{"formula": "vacancy-ordered double perovskite cesium hexachlorotellurate", "sg": "Fm-3m, cubic", "xc": "r2SCAN+rVV10", "vibrational free energy at 50 K [meV per atom]": 21, "vibrational free energy at 100 K [meV per atom]": 14, "vibrational free energy at 200 K [meV per atom]": -15, "vibrational free energy at 298 K [meV per atom]": -55, "vibrational free energy at 600 K [meV per atom]": -221, "vibrational free energy at 1000 K [meV per atom]": -502}
{"formula": "tetragonal barium copper tungsten oxide Ba2CuWO6", "sg": "I4/mmm, tetragonal", "xc": "r²SCAN", "vibrational free energy at 50 K [meV per atom]": 56, "vibrational free energy at 100 K [meV per atom]": 53, "vibrational free energy at 200 K [meV per atom]": 41, "vibrational free energy at 298 K [meV per atom]": 20, "vibrational free energy at 600 K [meV per atom]": -82, "vibrational free energy at 1000 K [meV per atom]": -275}
{"formula": "orthorhombic barium zirconium fluoride Ba3ZrF10", "sg": "Cmcm, orthorhombic", "xc": "r²SCAN", "vibrational free energy at 50 K [meV per atom]": 42, "vibrational free energy at 100 K [meV per atom]": 39, "vibrational free energy at 200 K [meV per atom]": 24, "vibrational free energy at 298 K [meV per atom]": -1, "vibrational free energy at 600 K [meV per atom]": -119, "vibrational free energy at 1000 K [meV per atom]": -333}
{"formula": "cubic scandium ruthenium germanide Sc4Ru7Ge6", "sg": "Im-3m, cubic", "xc": "r²SCAN", "vibrational free energy at 50 K [meV per atom]": 32, "vibrational free energy at 100 K [meV per atom]": 29, "vibrational free energy at 200 K [meV per atom]": 12, "vibrational free energy at 298 K [meV per atom]": -16, "vibrational free energy at 600 K [meV per atom]": -144, "vibrational free energy at 1000 K [meV per atom]": -373}
{"formula": "monoclinic bismuth ruthenium selenide BiRuSe", "sg": "P21/c, monoclinic", "xc": "r²SCAN", "vibrational free energy at 50 K [meV per atom]": 30, "vibrational free energy at 100 K [meV per atom]": 26, "vibrational free energy at 200 K [meV per atom]": 7, "vibrational free energy at 298 K [meV per atom]": -23, "vibrational free energy at 600 K [meV per atom]": -157, "vibrational free energy at 1000 K [meV per atom]": -396}
{"formula": "rhombohedral potassium cadmium phosphide K4CdP2", "sg": "R-3m, rhombohedral", "xc": "r2SCAN+rVV10", "vibrational free energy at 50 K [meV per atom]": 22, "vibrational free energy at 100 K [meV per atom]": 16, "vibrational free energy at 200 K [meV per atom]": -11, "vibrational free energy at 298 K [meV per atom]": -49, "vibrational free energy at 600 K [meV per atom]": -209, "vibrational free energy at 1000 K [meV per atom]": -482}
{"formula": "AlSnO3", "sg": "P-31m", "xc": "r²SCAN", "vibrational free energy at 50 K [meV per atom]": 78, "vibrational free energy at 100 K [meV per atom]": 76, "vibrational free energy at 200 K [meV per atom]": 69, "vibrational free energy at 298 K [meV per atom]": 56, "vibrational free energy at 600 K [meV per atom]": -19, "vibrational free energy at 1000 K [meV per atom]": -172}
{"formula": "K3AuSe2", "sg": "R-3c", "xc": "r2SCAN+rVV10", "vibrational free energy at 50 K [meV per atom]": 19, "vibrational free energy at 100 K [meV per atom]": 11, "vibrational free energy at 200 K [meV per atom]": -18, "vibrational free energy at 298 K [meV per atom]": -60, "vibrational free energy at 600 K [meV per atom]": -230, "vibrational free energy at 1000 K [meV per atom]": -516}
{"formula": "paraelectric antimony sulfide iodide", "xc": "r2SCAN+rVV10", "vibrational free energy at 50 K [meV per atom]": 24, "vibrational free energy at 100 K [meV per atom]": 16, "vibrational free energy at 200 K [meV per atom]": -11, "vibrational free energy at 298 K [meV per atom]": -50, "vibrational free energy at 600 K [meV per atom]": -211, "vibrational free energy at 1000 K [meV per atom]": -486}
{"formula": "Mg4Te3S", "sg": "Pmm2", "xc": "r2SCAN+rVV10", "vibrational free energy at 50 K [meV per atom]": 32, "vibrational free energy at 100 K [meV per atom]": 27, "vibrational free energy at 200 K [meV per atom]": 7, "vibrational free energy at 298 K [meV per atom]": -24, "vibrational free energy at 600 K [meV per atom]": -162, "vibrational free energy at 1000 K [meV per atom]": -404}
{"formula": "monoclinic C2H3O7PU", "sg": "P21/c, monoclinic", "xc": "r2SCAN+rVV10", "vibrational free energy at 50 K [meV per atom]": 143, "vibrational free energy at 100 K [meV per atom]": 142, "vibrational free energy at 200 K [meV per atom]": 134, "vibrational free energy at 298 K [meV per atom]": 120, "vibrational free energy at 600 K [meV per atom]": 54, "vibrational free energy at 1000 K [meV per atom]": -80}
{"formula": "tetragonal Ac3O4I", "sg": "P4/mmm, tetragonal", "xc": "r²SCAN", "vibrational free energy at 50 K [meV per atom]": 40, "vibrational free energy at 100 K [meV per atom]": 36, "vibrational free energy at 200 K [meV per atom]": 17, "vibrational free energy at 298 K [meV per atom]": -12, "vibrational free energy at 600 K [meV per atom]": -140, "vibrational free energy at 1000 K [meV per atom]": -369}
{"formula": "rhombohedral bismuth magnesium hafnium oxide Bi2MgHfO6", "sg": "R3, rhombohedral", "xc": "r²SCAN", "vibrational free energy at 50 K [meV per atom]": 55, "vibrational free energy at 100 K [meV per atom]": 53, "vibrational free energy at 200 K [meV per atom]": 40, "vibrational free energy at 298 K [meV per atom]": 19, "vibrational free energy at 600 K [meV per atom]": -83, "vibrational free energy at 1000 K [meV per atom]": -275}
{"formula": "La3CuSnS7", "sg": "P63", "xc": "r²SCAN", "vibrational free energy at 50 K [meV per atom]": 34, "vibrational free energy at 100 K [meV per atom]": 30, "vibrational free energy at 200 K [meV per atom]": 11, "vibrational free energy at 298 K [meV per atom]": -18, "vibrational free energy at 600 K [meV per atom]": -149, "vibrational free energy at 1000 K [meV per atom]": -382}
{"formula": "orthorhombic calcium aluminum phosphide Ca3AlP3", "sg": "Cmce, orthorhombic", "xc": "r²SCAN", "vibrational free energy at 50 K [meV per atom]": 40, "vibrational free energy at 100 K [meV per atom]": 38, "vibrational free energy at 200 K [meV per atom]": 23, "vibrational free energy at 298 K [meV per atom]": -1, "vibrational free energy at 600 K [meV per atom]": -117, "vibrational free energy at 1000 K [meV per atom]": -330}
{"formula": "Ba2Sn", "sg": "Pnma", "xc": "r²SCAN", "vibrational free energy at 50 K [meV per atom]": 11, "vibrational free energy at 100 K [meV per atom]": 0.0, "vibrational free energy at 200 K [meV per atom]": -38, "vibrational free energy at 298 K [meV per atom]": -89, "vibrational free energy at 600 K [meV per atom]": -288, "vibrational free energy at 1000 K [meV per atom]": -611}
{"formula": "HoNiBi", "sg": "F-43m", "xc": "r²SCAN", "vibrational free energy at 50 K [meV per atom]": 22, "vibrational free energy at 100 K [meV per atom]": 17, "vibrational free energy at 200 K [meV per atom]": -8, "vibrational free energy at 298 K [meV per atom]": -44, "vibrational free energy at 600 K [meV per atom]": -198, "vibrational free energy at 1000 K [meV per atom]": -463}
{"formula": "rhombohedral scandium indium sulfide ScIn3S6", "sg": "R3, rhombohedral", "xc": "r²SCAN", "vibrational free energy at 50 K [meV per atom]": 36, "vibrational free energy at 100 K [meV per atom]": 32, "vibrational free energy at 200 K [meV per atom]": 15, "vibrational free energy at 298 K [meV per atom]": -12, "vibrational free energy at 600 K [meV per atom]": -139, "vibrational free energy at 1000 K [meV per atom]": -365}
{"formula": "Ba3MgIr2O9", "sg": "P-3m1", "xc": "r²SCAN", "vibrational free energy at 50 K [meV per atom]": 56, "vibrational free energy at 100 K [meV per atom]": 54, "vibrational free energy at 200 K [meV per atom]": 43, "vibrational free energy at 298 K [meV per atom]": 23, "vibrational free energy at 600 K [meV per atom]": -75, "vibrational free energy at 1000 K [meV per atom]": -262}
{"formula": "CsNH2SO3", "sg": "P21/c", "xc": "r²SCAN", "vibrational free energy at 50 K [meV per atom]": 144, "vibrational free energy at 100 K [meV per atom]": 140, "vibrational free energy at 200 K [meV per atom]": 128, "vibrational free energy at 298 K [meV per atom]": 109, "vibrational free energy at 600 K [meV per atom]": 26, "vibrational free energy at 1000 K [meV per atom]": -131}
{"formula": "monoclinic indium aluminum chromium fluoride InAlCrF6", "sg": "C2, monoclinic", "xc": "r2SCAN+U", "vibrational free energy at 50 K [meV per atom]": 51, "vibrational free energy at 100 K [meV per atom]": 48, "vibrational free energy at 200 K [meV per atom]": 32, "vibrational free energy at 298 K [meV per atom]": 8, "vibrational free energy at 600 K [meV per atom]": -104, "vibrational free energy at 1000 K [meV per atom]": -310}
{"formula": "tetragonal Sr2Ca2SbAsO", "sg": "I4mm, tetragonal", "xc": "r2SCAN+rVV10", "vibrational free energy at 50 K [meV per atom]": 30, "vibrational free energy at 100 K [meV per atom]": 26, "vibrational free energy at 200 K [meV per atom]": 6, "vibrational free energy at 298 K [meV per atom]": -25, "vibrational free energy at 600 K [meV per atom]": -163, "vibrational free energy at 1000 K [meV per atom]": -405}
{"formula": "cubic barium strontium fluoride BaSr3F8", "sg": "Pm-3m, cubic", "xc": "r²SCAN", "vibrational free energy at 50 K [meV per atom]": 38, "vibrational free energy at 100 K [meV per atom]": 36, "vibrational free energy at 200 K [meV per atom]": 21, "vibrational free energy at 298 K [meV per atom]": -4, "vibrational free energy at 600 K [meV per atom]": -122, "vibrational free energy at 1000 K [meV per atom]": -337}
{"formula": "triclinic titanium vanadium oxide Ti2V2O7", "sg": "P1, triclinic", "xc": "r2SCAN+U", "vibrational free energy at 50 K [meV per atom]": 72, "vibrational free energy at 100 K [meV per atom]": 71, "vibrational free energy at 200 K [meV per atom]": 63, "vibrational free energy at 298 K [meV per atom]": 49, "vibrational free energy at 600 K [meV per atom]": -30, "vibrational free energy at 1000 K [meV per atom]": -190}
{"formula": "rhombohedral BaPt(BO3)2", "sg": "R-3, rhombohedral", "xc": "r²SCAN", "vibrational free energy at 50 K [meV per atom]": 96, "vibrational free energy at 100 K [meV per atom]": 94, "vibrational free energy at 200 K [meV per atom]": 86, "vibrational free energy at 298 K [meV per atom]": 71, "vibrational free energy at 600 K [meV per atom]": -4, "vibrational free energy at 1000 K [meV per atom]": -154}
{"formula": "LiCrP2O7", "sg": "P21", "xc": "r2SCAN+U", "vibrational free energy at 50 K [meV per atom]": 97, "vibrational free energy at 100 K [meV per atom]": 96, "vibrational free energy at 200 K [meV per atom]": 90, "vibrational free energy at 298 K [meV per atom]": 79, "vibrational free energy at 600 K [meV per atom]": 13, "vibrational free energy at 1000 K [meV per atom]": -124}
{"formula": "orthorhombic rubidium oxalate", "sg": "Pbam, orthorhombic", "xc": "r²SCAN", "vibrational free energy at 50 K [meV per atom]": 90, "vibrational free energy at 100 K [meV per atom]": 86, "vibrational free energy at 200 K [meV per atom]": 70, "vibrational free energy at 298 K [meV per atom]": 47, "vibrational free energy at 600 K [meV per atom]": -56, "vibrational free energy at 1000 K [meV per atom]": -244}
{"formula": "CsCl-type barium telluride", "xc": "r2SCAN+rVV10", "vibrational free energy at 50 K [meV per atom]": 12, "vibrational free energy at 100 K [meV per atom]": 1, "vibrational free energy at 200 K [meV per atom]": -35, "vibrational free energy at 298 K [meV per atom]": -84, "vibrational free energy at 600 K [meV per atom]": -277, "vibrational free energy at 1000 K [meV per atom]": -595}
{"formula": "hexagonal rubidium palladium fluoride Rb2PdF6", "sg": "P63mc, hexagonal", "xc": "r²SCAN", "vibrational free energy at 50 K [meV per atom]": 45, "vibrational free energy at 100 K [meV per atom]": 41, "vibrational free energy at 200 K [meV per atom]": 22, "vibrational free energy at 298 K [meV per atom]": -5, "vibrational free energy at 600 K [meV per atom]": -129, "vibrational free energy at 1000 K [meV per atom]": -351}
{"formula": "trigonal PbB2O3F2", "sg": "P31m, trigonal", "xc": "r²SCAN", "vibrational free energy at 50 K [meV per atom]": 98, "vibrational free energy at 100 K [meV per atom]": 96, "vibrational free energy at 200 K [meV per atom]": 88, "vibrational free energy at 298 K [meV per atom]": 74, "vibrational free energy at 600 K [meV per atom]": 2, "vibrational free energy at 1000 K [meV per atom]": -144}
{"formula": "Sr2MnSi2O7 melilite", "xc": "r2SCAN+U", "vibrational free energy at 50 K [meV per atom]": 76, "vibrational free energy at 100 K [meV per atom]": 74, "vibrational free energy at 200 K [meV per atom]": 64, "vibrational free energy at 298 K [meV per atom]": 46, "vibrational free energy at 600 K [meV per atom]": -42, "vibrational free energy at 1000 K [meV per atom]": -212}
{"formula": "monoclinic CrP2S7", "sg": "C2, monoclinic", "xc": "r2SCAN+rVV10", "vibrational free energy at 50 K [meV per atom]": 48, "vibrational free energy at 100 K [meV per atom]": 45, "vibrational free energy at 200 K [meV per atom]": 29, "vibrational free energy at 298 K [meV per atom]": 5, "vibrational free energy at 600 K [meV per atom]": -108, "vibrational free energy at 1000 K [meV per atom]": -317}